Compound & Space group & Theory & Result \\
\hline
TlZnInF6 & Imma & r2SCAN shifted to the HSE06 gap & refractive index n$_{a}$ at 589 nm 1.55; n$_{b}$(589 nm) 1.55; refractive index n in the crystallographic c direction at λ = 589 nm 1.54 \\
InGa2Te3 & C2/m & r2SCAN+rVV10 shifted to the HSE06 gap & refractive index at 589 nm normal to the bc plane 3.45; n$_{b}$(589 nm) 3.49; refractive index n in the crystallographic c direction at λ = 589 nm 3.61 \\
Y2Te2Se & Ibam & r2SCAN+rVV10 shifted to the HSE06 gap & refractive index n$_{a}$ at 589 nm 3.18; n$_{b}$(589 nm) 3.42; refractive index n in the crystallographic c direction at λ = 589 nm 3.37 \\
rippite (KNbSi$_{2}$O$_{7}$) & - & r2SCAN shifted to the HSE06 gap & ordinary-ray index of refraction at a wavelength of 589 nm 1.73; refractive index n in the crystallographic c direction at λ = 589 nm 1.78 \\
RbBaVF$_{6}$ (rubidium barium vanadium fluoride) & No. 156 & r2SCAN+U shifted to the HSE06 gap & ordinary-ray index of refraction at a wavelength of 589 nm 1.57; refractive index n in the crystallographic c direction at λ = 589 nm 1.54 \\
YCuOSe & No. 129 & r2SCAN shifted to the HSE06 gap & ordinary-ray index of refraction at a wavelength of 589 nm 2.81; refractive index n in the crystallographic c direction at λ = 589 nm 2.67 \\
Ba9Nb2(N3)N9 & P-1 & r2SCAN shifted to the HSE06 gap & n(589 nm) at 33° from the b axis 2.56; refractive index at 589 nm in a direction 19° from the a axis 2.67; n(589 nm) at 18° from c 2.78 \\
Rb2NpSnSe4 & P2/m & r2SCAN+rVV10 shifted to the HSE06 gap & refractive index n in the crystallographic c direction at λ = 589 nm 2.57; refractive index at 589 nm normal to the bc plane 2.66; n$_{b}$(589 nm) 2.74 \\
Sr$_{2}$CuZn$_{2}$P$_{3}$ (strontium copper zinc phosphide) & No. 194 & r2SCAN shifted to the HSE06 gap & ordinary-ray index of refraction at a wavelength of 589 nm 3.63; refractive index n in the crystallographic c direction at λ = 589 nm 3.35 \\
AgPS2 & C2/c & r2SCAN shifted to the HSE06 gap & n(589 nm) at 32° from c 2.66; n$_{b}$(589 nm) 2.81; refractive index at 589 nm in a direction 32° from the a axis 2.91 \\
BaCaMgCl6 & P-31c & r2SCAN+rVV10 shifted to the HSE06 gap & ordinary-ray index of refraction at a wavelength of 589 nm 1.69; refractive index n in the crystallographic c direction at λ = 589 nm 1.68 \\
MnBO$_{3}$ & No. 2 & r2SCAN+U shifted to the HSE06 gap & n(589 nm) at 28° from the b axis 1.52; refractive index at 589 nm in a direction 37° from the a axis 1.57; n(589 nm) at 25° from c 2.73 \\
K$_{2}$SrCl$_{4}$ (potassium strontium chloride) & No. 55 & r2SCAN+rVV10 shifted to the HSE06 gap & refractive index n$_{a}$ at 589 nm 1.60; n$_{b}$(589 nm) 1.60; refractive index n in the crystallographic c direction at λ = 589 nm 1.61 \\
C$_{16}$H$_{18}$S$_{2}$ & No. 2 & r2SCAN+rVV10 shifted to the HSE06 gap & n(589 nm) at 17° from the b axis 1.68; refractive index at 589 nm in a direction 4° from the a axis 1.85; n(589 nm) at 14° from c 2.06 \\
Sm$_{7}$VO$_{4}$Se$_{8}$ & No. 55 & r2SCAN shifted to the HSE06 gap & refractive index n$_{a}$ at 589 nm 2.57; n$_{b}$(589 nm) 2.38; refractive index n in the crystallographic c direction at λ = 589 nm 2.53 \\
KNa$_{3}$Ag$_{2}$P$_{2}$ (potassium sodium silver phosphide) & No. 6 & r2SCAN shifted to the HSE06 gap & n(589 nm) at 36° from c 2.84; n$_{b}$(589 nm) 4.42; refractive index at 589 nm in a direction 48° from the a axis 3.64 \\